Computed values

Ca4P2Te (space group I-42d)
functional: r²SCAN+rVV10 shifted to the HSE06 gap
static index of refraction (electronic only): 2.72
high-frequency dielectric constant: 7.40
index of refraction at 589 nm: 3.09
birefringence Δn at long wavelengths: 0.017
double refraction for 589 nm light: 0.032
energy at which direct absorption first reaches 1 per micrometre: 2.52 eV

K2Y2NpO6 (space group C2/m)
functional: r²SCAN shifted to the HSE06 gap
static index of refraction (electronic only): 1.76
high-frequency dielectric constant: 3.09
index of refraction at 589 nm: 1.78
birefringence Δn at long wavelengths: 0.117
double refraction for 589 nm light: 0.126
Abbe value: 44